First-principles data

compound & symmetry & system & theory & result \\
\hline
Ni$_2$WV & P2$_1$/m & - & DFT-r2SCAN & ΔH$_f$ -0.1 eV atom⁻¹ \\
Ca2TiReO6 & P21/c & (100) surface & DFT-r2SCAN & surface energy per unit area 1.3 J m-2 \\
Be$_{13}$C$_5$N$_2$ & P$\bar{3}$m1 & - & DFT-r2SCAN & shear modulus G 90 GPa; Young's modulus 235 GPa \\
C30H10O2N10S12 & P-1 & (011) surface & r2SCAN+rVV10 & surface energy per unit area 0.2 J m-2 \\
Sn$_5$Mn$_8$Ti$_7$ & Cmcm & - & DFT-r2SCAN & maximum local moment m$_{max}$ 3.81 μ_B; volume magnetization μ$_{0M}$ 0.07 T; magnitude of the spin polarisation P at the Fermi energy 11 %; energy of the lowest non-ferromagnetic order relative to the ferromagnetic state -28 meV per magnetic atom \\
MnBiF$_6$ & P$\bar{1}$ & - & r2SCAN+U+rVV10 & ΔH$_f$ -2.6 eV atom⁻¹ \\
Mn7OsIr2Ga2 & I-4m2 & - & DFT-r2SCAN & D$_{calc}$ 10.94 g/cm³; formation energy ΔE$_{cp}$ relative to the most competing phases -3 meV per atom; atomization energy per atom 4.56 eV atom⁻¹; DOS(E$_F$) 0.33 per eV per atom \\
IrP2O5 & P-1 & - & r2SCAN+rVV10 & atomic volume 13 Å³ per atom \\